Computed values

[r2SCAN] Au (Im-3m), Cr substituting for Au, 3.12% Cr: D(E) averaged from about 0.4 eV below to about 0.4 eV above EF = 0.292 states/eV per atom, electron spin polarization in an energy window around EF = 6.84 %, net μ_spin per cell = 4.319 μB, largest atomic spin magnetic moment = 3.953 μB
[BEEF-vdW] Ge5Te6 (C2/m): D(E) averaged from about 0.4 eV below to about 0.4 eV above EF = 0.526 states/eV per atom
[OFR2] Ga3BN2As2 (Cm), neutral gallium-site vacancy (site 3 of 3), 32-atom host supercell: D(E) averaged from about 0.4 eV below to about 0.4 eV above EF = 0.125 states/eV per atom
[HSE06] Hf3Te (P1): D(E) averaged from about 0.4 eV below to about 0.4 eV above EF = 0.482 states/eV per atom
[r2SCAN+SOC] W3Ge (Pm-3n), neutral H interstitial, 32-atom cell: D(E) averaged from about 0.4 eV below to about 0.4 eV above EF = 0.437 states/eV per atom
[PBEsol] B20 NiSi (P213), magnesium incorporated on the silicon sublattice, site fraction 1/16: D(E) averaged from about 0.4 eV below to about 0.4 eV above EF = 0.329 states/eV per atom
[HSEsol] Y3ZnAl2 (P4/mmm), Si substituting for Al, 1 in 8: D(E) averaged from about 0.4 eV below to about 0.4 eV above EF = 0.385 states/eV per atom
[HSE06] A15 V3Pd, iridium incorporated on the vanadium sublattice, site fraction 1/24: D(E) averaged from about 0.4 eV below to about 0.4 eV above EF = 0.795 states/eV per atom
[AM05] Y9Zn2Ga (Cmmm): D(E) averaged from about 0.4 eV below to about 0.4 eV above EF = 1.275 states/eV per atom
[SOGGA] BaMg5Al2 (Immm): D(E) averaged from about 0.4 eV below to about 0.4 eV above EF = 0.436 states/eV per atom
[LDA] SbTe5 (P2/m), In substituting for Sb, 1 in 4: D(E) averaged from about 0.4 eV below to about 0.4 eV above EF = 0.439 states/eV per atom
[HSE06] ScCu2O4 (I41/a), neutral helium at an interstitial site, 28-atom host supercell: D(E) averaged from about 0.4 eV below to about 0.4 eV above EF = 0.007 states/eV per atom, net μ_spin per cell = 4 μB, largest atomic spin magnetic moment = 0.695 μB